Computed values

compound; space group; theory; heat of formation [eV atom⁻¹]
BaGd2CuO5; Pnma, #62; r2SCAN meta-GGA; -2.91